Computed values

compound & system & functional & remark & initial-state O 1s binding energy relative to the average for oxygen in the defect-free film [eV] & change in the atom's initial-state O 1s binding energy on introducing the defect [eV] \\
\hline
reduced-density amorphous InGaZnO$_4$ (ρ = 5.24 g cm⁻³) & O atom (bonded to 2 In and 1 Ga; 2.83 Å from the defect) at an O vacancy holding one H (charge -1; as H on metal; the missing O was bonded to 2 In and 2 Zn; nearest metals Zn at 2.1 Å, In at 2.2 Å, In at 2.3 Å, Zn at 2.3 Å and Ga at 3.4 Å) & r2SCAN & not checked against measurements; a learned potential made the glass; it may ionize in a larger cell; metals trap two of the electrons, and in HSE06 such forms are almost never as stable as charge +1; without the cell's charged background, about 0.2 eV higher per unit of positive charge; with the core hole its sign may differ & 0.22 & -0.05 \\